Task: estimate the PBEsol+DMFT at 600 K with a fixed double counting result for MnAl2 (I4/mmm).
Answer: spectral weight on magnetic ions normalised to the total at the poorer edge of the DMFT energy gap, assigned 0 if there is no gap or a broad band sets it 0.00 %

Q: What does r²SCAN give for V7W2Mo2(10-1) (C2/m, no. 12)?
A: The surface energy per unit area is 2.99 J m-2.

Q: What does r²SCAN give for the (210) surface of Co2GaSn (Fm-3m)?
A: The surface energy per unit area is 1.31 J m-2.

Q: What does HSE06 give for KLiF2 (C2/c, no. 15)?
A: The calculated direct band gap is 8.68 eV.

Task: estimate the the RPA on the spins' coupling (on r2SCAN+U's orbitals) result for Li2VOF4 (Cmcm) (remark: too small to rank the orders).
Answer: RPA energy difference ΔE = E(AFM) − E(FM) 0.0 meV per magnetic atom

Task: estimate the r²SCAN result for Li2BaGa2Ge2(0001) (R-3m, no. 166).
Answer: surface energy per unit area 0.81 J m-2

Task: estimate the r²SCAN result for KInF4 (potassium tetrafluoroindate) (Cmcm, no. 63).
Answer: mass density 3.66 g/cm³, signed distance to the hull of all other phases (positive above) 9 meV/atom and atomisation energy per atom 4.06 eV per atom

Q: What does PBEsol+DMFT at 600 K with a fixed double counting give for CrGa4 (Im-3m, no. 229)?
A: The spectral weight on magnetic ions normalised to the total at the poorer edge of the DMFT energy gap, assigned 0 if there is no gap or a broad band sets it is 0.00 %.

Q: What does r²SCAN give for Fe2CuGe2(012) (Pmma, no. 51)?
A: The E_vac − E_F is 4.67 eV.

Task: estimate the r2SCAN+DMFT at 600 K with a fixed double counting result for Ti3V2Mn3 (R3m) (double counting: fixed, bands: r2scan, kelvin: 600).
Answer: spectral weight on magnetic ions normalised to the total at the poorer edge of the DMFT energy gap, assigned 0 if there is no gap or a broad band sets it 0.00 %

Q: What does r²SCAN give for FeZn (P4/nmm, no. 129)?
A: The mass density is 7.87 g/cm³, the signed distance to the hull of all other phases (positive above) is 49 meV/atom, the atomisation energy per atom is 3.04 eV per atom and the N(E_F) is 0.46 per eV per atom.

Q: What does r²SCAN give for SrAg3Si (P4/nmm, no. 129)?
A: The average volume per atom is 21.7 Å³ per atom.

Q: What does r²SCAN give for FeRh7 (Fm-3m, no. 225)?
A: The average volume per atom is 13.6 Å³ per atom.

Task: estimate the r²SCAN result for TiCo6Ge6(10-10) (P6/mmm, no. 191).
Answer: surface energy per unit area 1.60 J m-2

Q: What does r2SCAN+rVV10 give for AgHg2AlSe4 (I-42m, no. 121)?
A: The mass density is 6.66 g/cm³, the signed distance to the hull of all other phases (positive above) is 17 meV/atom and the atomisation energy per atom is 2.87 eV per atom.

Task: estimate the PBEsol result for Zr2NiAl3 (R-3m, no. 166).
Answer: formation energy per atom -0.59 eV per atom

Q: What does r²SCAN give for Pt4Si(023) (Pbcm, no. 57)?
A: The surface energy per unit area is 1.39 J m-2.

Task: estimate the r2SCAN+DMFT at 600 K with a fixed double counting, paramagnetic result for full-Heusler Co2FeGe.
Answer: band gap of the paramagnetic state from DMFT 0.0 eV, largest equal-time local moment along one axis in DMFT 2.76 μB and maximum single-axis long-lived local moment of the paramagnetic phase from DMFT 2.56 μB

Task: estimate the r²SCAN result for Th2C2Sb (C2/m, no. 12).
Answer: average volume per atom 22.0 Å³ per atom

Q: What does optB86b-vdW give for GaSI (Pca21)?
A: The average volume per atom is 30.3 Å³ per atom.

Q: What does r²SCAN give for La12Ni6Te(100) (Im-3, no. 204) (non-spin-polarized)?
A: The E_vac − E_F is 2.85 eV.

Q: What does r²SCAN give for Y4Ni3C5(111) (C2/m, no. 12) (non-spin-polarized)?
A: The surface energy per unit area is 1.41 J m-2.

Q: What does r2SCAN+rVV10 give for Ba3P14 (P21/c, no. 14)?
A: The bulk modulus is 26 GPa.

Task: estimate the r²SCAN result for SrAuIn3 (I4mm).
Answer: G 21 GPa and Young's modulus 57 GPa